DFT results

HISS predicts that amorphous indium zinc oxide (In:Zn = 2:1 in atomic ratio) with interstitial hydrogen (168-atom sample no. 7, Fermi level at the conduction band minimum, against ½H2) (remark: a learned potential made the glass; not checked against measurements; includes a lasting rearrangement of the glass) has a minimum formation energy across sites in the -1 charge state (O–H configuration with two electrons trapped nearby) of -0.24 eV.
DFT-HSE06 predicts that missing oxygen atom in amorphous In-Ga-Zn oxide with In, Ga and Zn in the atomic ratio 4:1:1 (174-atom sample no. 5, Fermi level at the conduction band minimum, against ½O2) (remark: a learned potential made the glass; not checked against measurements) has a site-minimum formation energy, charge 0 of 2.59 eV.
HSE06 (relaxed in HSE06) gives amorphous gallium zinc oxide (Ga:Zn = 5:1 in atomic ratio) with interstitial hydrogen (174-atom sample no. 7, Fermi level at the conduction band minimum, against ½H2) (remark: a learned potential made the glass; not checked against measurements) a site-minimum formation energy, charge +1 of -0.02 eV and a formation energy E_f at the most favorable site for charge -1, with the -1 state restricted to the hydride of 0.51 eV.
DFT-r2SCAN predicts that vacant O site in amorphous In–Zn oxide (In:Zn = 1:1) (162-atom sample no. 2, Fermi level at the conduction band minimum, against ½O2) (remark: a learned potential made the glass; not checked against measurements) has a site-minimum formation energy, charge +2 of 1.45 eV and a site-minimum formation energy, charge 0 of 2.31 eV.
HISS predicts that interstitial H in amorphous In-Ga-Zn oxide (In:Ga:Zn = 1:3:2) (mean over samples, Fermi level at the conduction band minimum, against ½H2) (remark: a learned potential made the glass; not checked against measurements) has a site-minimum formation energy, charge +1 of -0.36 eV and a formation energy E_f at the most favorable site for charge -1, with the -1 state restricted to the hydride of 0.07 eV.
DFT-HSE06 predicts that interstitial H in a non-crystalline In-Ga-Zn mixed oxide (In:Ga:Zn = 1:2:1 by moles of metal) (171-atom sample no. 8, Fermi level at the conduction band minimum, against ½H2) (remark: a learned potential made the glass; not checked against measurements; includes a lasting rearrangement of the glass) has a minimum formation energy across sites in the -1 charge state (O–H configuration with two electrons trapped nearby) of -0.80 eV.
HISS gives interstitial H in a non-crystalline In-Ga-Zn mixed oxide (In:Ga:Zn = 2:1:1 by moles of metal) (171-atom sample no. 8, Fermi level at the conduction band minimum, against ½H2) (remark: a learned potential made the glass; not checked against measurements; includes a lasting rearrangement of the glass) a minimum formation energy across sites in the -1 charge state (O–H configuration with two electrons trapped nearby) of -0.28 eV.
HISS predicts that interstitial H in loosely packed, low-density amorphous InGaZnO4 (4.75 g/cm³) (168-atom sample no. 1, Fermi level at the conduction band minimum, against ½H2) (remark: a learned potential made the glass; not checked against measurements) has a site-minimum formation energy, charge +1 of -0.48 eV and a formation energy E_f at the most favorable site for charge -1, with the -1 state restricted to the hydride of -0.05 eV.
DFT-r2SCAN predicts that missing oxygen atom in amorphous In-Ga-Zn oxide with In, Ga and Zn in the atomic ratio 2:1:3 (mean over samples, Fermi level at the conduction band minimum, against ½O2) (remark: a learned potential made the glass; not checked against measurements) has a site-minimum formation energy, charge +2 of 1.49 eV and a site-minimum formation energy, charge 0 of 2.72 eV.
DFT-HSE06 gives missing oxygen atom in amorphous In-Ga-Zn oxide with In, Ga and Zn in the atomic ratio 1:4:1 (174-atom sample no. 7, Fermi level at the conduction band minimum, against ½O2) (remark: a learned potential made the glass; not checked against measurements) a site-minimum formation energy, charge +2 of 2.96 eV and a site-minimum formation energy, charge 0 of 2.85 eV.
HSE06 (relaxed in HSE06) gives amorphous indium gallium oxide (In:Ga = 1:5 in atomic ratio) with interstitial hydrogen (180-atom sample no. 5, Fermi level at the conduction band minimum, against ½H2) (remark: a learned potential made the glass; not checked against measurements; includes a lasting rearrangement of the glass) a minimum formation energy across sites in the -1 charge state (O–H configuration with two electrons trapped nearby) of 0.26 eV.
DD-PBE0 predicts that vacant O site in amorphous Ga–Zn oxide (Ga:Zn = 1:2) (156-atom sample no. 4, Fermi level at the conduction band minimum, against ½O2) (remark: a learned potential made the glass; not checked against measurements) has a site-minimum formation energy, charge +2 of 3.99 eV and a site-minimum formation energy, charge 0 of 2.95 eV.
DD-PBE0 predicts that missing oxygen atom in amorphous In-Ga-Zn oxide with In, Ga and Zn in the atomic ratio 1:1:2 (162-atom sample no. 5, Fermi level at the conduction band minimum, against ½O2) (remark: a learned potential made the glass; not checked against measurements) has a site-minimum formation energy, charge +2 of 3.72 eV and a site-minimum formation energy, charge 0 of 2.58 eV.
DFT-HSE06 gives interstitial H in a non-crystalline In-Ga-Zn mixed oxide (In:Ga:Zn = 2:2:1 by moles of metal) (168-atom sample no. 3, Fermi level at the conduction band minimum, against ½H2) (remark: a learned potential made the glass; not checked against measurements) a site-minimum formation energy, charge +1 of -1.00 eV and a formation energy E_f at the most favorable site for charge -1, with the -1 state restricted to the hydride of 0.86 eV.
DFT-HSE06 predicts that missing oxygen atom in amorphous In-Ga-Zn oxide with In, Ga and Zn in the atomic ratio 10:1:1 (177-atom sample no. 7, Fermi level at the conduction band minimum, against ½O2) (remark: a learned potential made the glass; not checked against measurements) has a site-minimum formation energy, charge +2 of 1.25 eV and a site-minimum formation energy, charge 0 of 1.97 eV.
HSE06 (relaxed in HSE06) gives amorphous indium gallium oxide (In:Ga = 2:1 in atomic ratio) with interstitial hydrogen (180-atom sample no. 2, Fermi level at the conduction band minimum, against ½H2) (remark: a learned potential made the glass; not checked against measurements) a site-minimum formation energy, charge +1 of -1.03 eV and a formation energy E_f at the most favorable site for charge -1, with the -1 state restricted to the hydride of 1.10 eV.
DFT-r2SCAN gives interstitial H in a non-crystalline In-Ga-Zn mixed oxide (In:Ga:Zn = 1:3:6 by moles of metal) (154-atom sample no. 1, Fermi level at the conduction band minimum, against ½H2) (remark: a learned potential made the glass; not checked against measurements) a site-minimum formation energy, charge +1 of -1.07 eV, a formation energy E_f at the most favorable site for charge -1, with the -1 state restricted to the hydride of 0.02 eV and a minimum formation energy across sites in the -1 charge state (O–H configuration with two electrons trapped nearby) of -0.25 eV.
DFT-r2SCAN predicts that an O vacancy in amorphous In-Zn oxide (In:Zn = 1:2) (156-atom sample no. 6, Fermi level at the conduction band minimum, against ½O2) (remark: a learned potential made the glass; not checked against measurements) has a site-minimum formation energy, charge +2 of 1.87 eV and a site-minimum formation energy, charge 0 of 2.97 eV.
HSE06 (relaxed in HSE06) predicts that amorphous indium zinc oxide (In:Zn = 5:1 in atomic ratio) with interstitial hydrogen (174-atom sample no. 6, Fermi level at the conduction band minimum, against ½H2) (remark: a learned potential made the glass; not checked against measurements; includes a lasting rearrangement of the glass) has a minimum formation energy across sites in the -1 charge state (O–H configuration with two electrons trapped nearby) of 0.67 eV.
HSE06 (relaxed in HSE06) gives interstitial H in amorphous In-Zn oxide (In:Zn = 1:3) (153-atom sample no. 6, Fermi level at the conduction band minimum, against ½H2) (remark: a learned potential made the glass; not checked against measurements) a site-minimum formation energy, charge +1 of -1.46 eV and a formation energy E_f at the most favorable site for charge -1, with the -1 state restricted to the hydride of 1.00 eV.
DFT-HSE06 gives amorphous indium gallium oxide (In:Ga = 3:1 in atomic ratio) with interstitial hydrogen (180-atom sample no. 4, Fermi level at the conduction band minimum, against ½H2) (remark: a learned potential made the glass; not checked against measurements) a site-minimum formation energy, charge +1 of -1.19 eV and a formation energy E_f at the most favorable site for charge -1, with the -1 state restricted to the hydride of 1.01 eV.
DFT-r2SCAN gives vacant O site in amorphous In–Ga oxide (In:Ga = 1:1) (180-atom sample no. 1, Fermi level at the conduction band minimum, against ½O2) (remark: a learned potential made the glass; not checked against measurements) a site-minimum formation energy, charge 0 of 2.59 eV.
HISS predicts that a-Ga2O3 containing one V_O (mean over samples, Fermi level at the conduction band minimum, against ½O2) (remark: a learned potential made the glass; not checked against measurements) has a site-minimum formation energy, charge +2 of 4.39 eV and a site-minimum formation energy, charge 0 of 3.18 eV.
DFT-HSE06 gives interstitial H in a non-crystalline In-Sn-Zn mixed oxide (In:Sn:Zn = 3:1:2 by moles of metal) (145-atom sample no. 1, Fermi level at the conduction band minimum, against ½H2) (remark: a learned potential made the glass; not checked against measurements) a site-minimum formation energy, charge +1 of -1.27 eV and a formation energy E_f at the most favorable site for charge -1, with the -1 state restricted to the hydride of 1.14 eV.